Computed values

When Sr₂MgAs₂ (Cmc2₁, #36) is calculated with r2SCAN+rVV10 and r2SCAN, the hole effective mass including the polaron correction is 1.0 m_0. When LiAuI₃ (P1̄, #2) is calculated with r2SCAN+rVV10, the main component Vzz of the EFG tensor at Au is -32.3 ×10²¹ V/m² and the ηQ(Au) is 0.07. When KAu2UI8 (P-1) is calculated with r2SCAN+rVV10, the magnitude of the Au quadrupole coupling constant is 360 MHz and the highest-frequency Au NQR line is 194 MHz. We ran r2SCAN meta-GGA on Pt₃AgAu₂ (P3̄m1, #164) and found that its main component Vzz of the EFG tensor at Au is -2.84 ×10²¹ V/m², its ηQ(Au) is 0.00, its magnitude of the Au quadrupole coupling constant is 37.6 MHz and its highest-frequency Au NQR line is 18.8 MHz. We ran r2SCAN with HSE06 band edges on Nb on the Hf site in SrHfSi₃O₉ (P6̄c2, #188) (growth conditions most conducive to defect formation) and found that its formation energy E_f of the defect with charge +1 for a Fermi level at the top of the valence band is -3.66 eV, its formation energy E_f of the defect with charge 0 for a Fermi level at the top of the valence band is 0.58 eV, its formation energy E_f of the defect with charge -1 for a Fermi level at the top of the valence band is 6.03 eV and its formation energy E_f of the defect with charge -2 for a Fermi level at the top of the valence band is 13.32 eV. We ran DD-RSH-CAM on a vacant Ba site in Ba₂(BO₃)Br (P3̄m1, #164) (Wyckoff 2d, x = 1/3, y = 2/3, z = 0.07) and found that its (0/1−) CTL above the VBM is 1.59 eV. We ran r2SCAN meta-GGA on La₂PtSi (P2₁/m, #11) and found that its main component Vzz of the EFG tensor at Pt is 42.0 ×10²¹ V/m² and its ηQ(Pt) is 0.28. We ran r2SCAN meta-GGA on the Cr₃Mo/SiO₂ interface (remark: a learned potential made the glass) and found that its work of separation with slabs frozen at the interface geometry is 1.409 J m-2. When Ba₄PdP (P2/m, #10) is calculated with r2SCAN+rVV10, the magnetic moment per atom is 0.0 μB/atom. When Mn₂CrVSe₆ (R3, #146) is calculated with r2SCAN meta-GGA, the root-mean-square displacement of selenium along the c axis at 298 K is 0.097 angstrom and the √⟨u_⊥c²⟩ of Se at 298 K is 0.089 angstrom. When Li2CuHgF8 (C2/m) is calculated with r2SCAN meta-GGA, the ηQ(Li) is 0.64 and the main component Vzz of the EFG tensor at Cu is -24.2 ×10²¹ V/m². We ran r2SCAN meta-GGA on La₂Nb₂Ge₂N (I4/mmm, #139) and found that its distance to the convex hull is 29 meV/atom, its crystal binding energy relative to isolated atoms is 5.71 eV per atom, its N(EF) is 0.53 per eV per atom and its bare Sommerfeld coefficient is 8.75 mJ/(mol K²). When the 193Ir Mössbauer effect in Sr₂Rh₃IrSn₄ (P4̄m2, #115) is calculated with r2SCAN meta-GGA, the Mössbauer quadrupole splitting of iridium is 1.11 mm/s, the main component Vzz of the EFG tensor at Ir is 7.17 ×10²¹ V/m² and the ηQ(Ir) is 0.00. When n-type carriers in FeRuTe₄ (P2/m, #10) is calculated with HSE06 + spin-orbit coupling, the highest power factor normalised by the relaxation time at 300 K is 26 ×10¹⁰ W/(m K² s), the highest power factor normalised by the relaxation time at 600 K is 64 ×10¹⁰ W/(m K² s) and the highest power factor normalised by the relaxation time at 900 K is 84 ×10¹⁰ W/(m K² s). We ran HSE06 + spin-orbit coupling on n-type carriers in Ba₂B₁₀O₁₇ (P1̄, #2) and found that its highest power factor normalised by the relaxation time at 600 K is 4.8 ×10¹⁰ W/(m K² s) and its highest power factor normalised by the relaxation time at 900 K is 6.5 ×10¹⁰ W/(m K² s). We ran r2SCAN+rVV10 on La₆TcCl₁₀ (P1, #1) and found that its distance to the convex hull is 2 meV/atom, its crystal binding energy relative to isolated atoms is 4.93 eV per atom and its ρ_calc is 4.29 g/cc. We ran HSE06 hybrid DFT on a vacant Al site in Al₄SnSe₇ (Pc, #7) (Wyckoff position 2a (0.5, 0.07, 0.0)) (remark: further charges may be stable) and found that its (3+/1+) CTL above the VBM is 0.34 eV, its (3+/1+) CTL below the CBM is 2.87 eV, its (1+/1−) CTL above the VBM is 0.71 eV and its (1+/1−) CTL below the CBM is 2.50 eV. We ran r2SCAN+rVV10 on W₂C (010) on Ca₂Al₂O₅ (010) and found that its minimum distance across the interface d_min is 2.04 angstrom and its interface dipole barrier is 1.31 eV. We ran r2SCAN meta-GGA on the 193Ir Mössbauer effect in Ir₂CrAl (P4/mmm, #123) and found that its Mössbauer quadrupole splitting of iridium is 2.79 mm/s, its main component Vzz of the EFG tensor at Ir is 18.1 ×10²¹ V/m² and its ηQ(Ir) is 0.00. When Ti₃Fe₂Al₃ (P6̄2m, #189) is calculated with r2SCAN meta-GGA, the mean spins by Hirshfeld partitioning (Fe) is 1.75 μB. When Ba₂SrCaNi (P4/mmm, #123) is calculated with r2SCAN meta-GGA, the main component Vzz of the EFG tensor at Ba is -6.03 ×10²¹ V/m², the ηQ(Ba) is 0.92, the magnitude of the Ba quadrupole coupling constant is 34.4 MHz, the highest-frequency Ba NQR line is 19.5 MHz, the main component Vzz of the EFG tensor at Sr is 1.07 ×10²¹ V/m² and the ηQ(Sr) is 0.00. We ran r2SCAN + spin-orbit coupling on Co3Al2Si (P4/mmm) and found that its mL(Si) with spins along the c direction is -0.003 μ_B and its Si orbital magnetic moment (spin quantization axis along a) is -0.002 μ_B. When Ca₂Ga₂Se₂S₃ (P3̄m1, #164) is calculated with r2SCAN + spin-orbit coupling, the intrinsic S at 600 K is -866 μV/K. We ran HSE06 hybrid DFT on O on Sb's site in CdSiSb2 (I-42d) and found that its (1+/1−) CTL above the VBM is 0.44 eV and its (1+/1−) CTL below the CBM is 0.50 eV. When the 197Au Mössbauer spectrum of AuGeS (Pmn21) is calculated with r2SCAN meta-GGA, the Mössbauer quadrupole splitting of gold is -0.93 mm/s, the main component Vzz of the EFG tensor at Au is -8.66 ×10²¹ V/m² and the ηQ(Au) is 0.25. When C on the O site in alpha-PbO2-type tin dioxide (growth conditions most conducive to defect formation) is calculated with r2SCAN with HSE06 band edges, the formation energy E_f of the defect with charge +2 for a Fermi level at the top of the valence band is -0.37 eV. When amorphous S-Se-Te-Sb (27 at.% Se, 19 at.% Te and 18 at.% Sb, balance S) is calculated with r2SCAN with HSE06's shift, the theoretical Tauc gap is 1.280 eV and the n (λ = 1550 nm) is 2.913. When GeSiON₂ (P2₁, #4) is calculated with r2SCAN meta-GGA, the one-dimensional r.m.s. amplitude of vibration of germanium atoms at 0 K is 0.033 angstrom, the one-dimensional r.m.s. amplitude of vibration of silicon atoms at 0 K is 0.039 angstrom, the one-dimensional r.m.s. amplitude of vibration of oxygen atoms at 0 K is 0.058 angstrom and the one-dimensional r.m.s. amplitude of vibration of nitrogen atoms at 0 K is 0.051 angstrom. We ran HSE06 hybrid DFT on Ru on the Al site in amorphous AlN (mean of the individual site values) (remark: this method missed its lab check in oxides; a learned potential made the glass; only 2 of 6 sites gave a value) and found that its Et − EV, vertical transition +2 → +3 is -0.97 eV and its vertical defect level below Ec, charge state +2 to +3 is 4.57 eV. When Hf3Co2IrGa3 (P-62m) is calculated with r2SCAN meta-GGA, the main component Vzz of the EFG tensor at Hf is 4.99 ×10²¹ V/m², the ηQ(Hf) is 0.13, the magnitude of the Hf quadrupole coupling constant is 407 MHz and the highest-frequency Hf NQR line is 87.0 MHz. We ran r2SCAN meta-GGA on MoCoIr₂ (Cmcm, #63) and found that its main component Vzz of the EFG tensor at Ir is 4.91 ×10²¹ V/m², its ηQ(Ir) is 0.22, its magnitude of the Ir quadrupole coupling constant is 96.9 MHz and its highest-frequency Ir NQR line is 48.8 MHz. We ran r2SCAN + spin-orbit coupling on Ta₂WFe (Fm3̄m, #225) and found that its MCA constant is -3.30 MJ/m³ and its E_MCA is -1.3 meV per magnetic atom.